elementary step RuHCl(CO)₃* + H* → RuCl(CO)₃* + H₂* on Ru(0001) | rev-vdW-DF2 (remark: this method puts whole depositions too far uphill; a ligand is bound by another atom than usual) | reaction energy (each species adsorbed separately) 0.13 eV
Mo(110) (clean surface), reaction PhSH → SPh* + H* (by S-H scission; PhSH = benzenethiol), 1.12 nm² cell | optB88-vdW//r²SCAN+rVV10 (remark: not checked against measurements) | reaction energy (from the separated reactants to the adsorbed products) -4.79 eV